Simulation summary

Stillinger-Weber (force field) gives Cd5SSe4 (#82) a Hill shear modulus of 33.05 GPa, a Young's modulus (Voigt–Reuss–Hill average) of 82.60 GPa, a C11 of 94.94 GPa, a C12 of 33.04 GPa, a C13 of 36.87 GPa and a C33 of 91.18 GPa.